Sn2GeC (P-4m2), at 2 GPa | GGA-PBE | density of electronic states g(E) within roughly 0.2 eV on either side of the Fermi level 0.179 states/eV per atom | Fermi-surface average of v_F 3.785 10⁵ m/s
TiNbGe₄ (F222) | r²SCAN | density of electronic states g(E) within roughly 0.2 eV on either side of the Fermi level 0.340 states/eV per atom
RuCu₄ (R3̄m), on the lattice of NiCu4 | MS2 | density of electronic states g(E) within roughly 0.2 eV on either side of the Fermi level 0.576 states/eV per atom
Mn₆IrNiN₂ (P4/mmm), at 10 GPa | GGA-PBEsol | density of electronic states g(E) within roughly 0.2 eV on either side of the Fermi level 1.170 states/eV per atom
LiPdAl2 (Fm-3m) | WC | density of electronic states g(E) within roughly 0.2 eV on either side of the Fermi level 0.223 states/eV per atom | Fermi-surface average of v_F 10.72 10⁵ m/s
hafnium nitride (P6₃/mmc) | TPSS | density of electronic states g(E) within roughly 0.2 eV on either side of the Fermi level 0.255 states/eV per atom
KTi₂CP (P4mm) | GGA-PBE | density of electronic states g(E) within roughly 0.2 eV on either side of the Fermi level 0.307 states/eV per atom
IrCuAl₂ (P4/mmm), at 8 GPa | GGA-PBEsol | density of electronic states g(E) within roughly 0.2 eV on either side of the Fermi level 0.256 states/eV per atom | Fermi-surface average of v_F 7.224 10⁵ m/s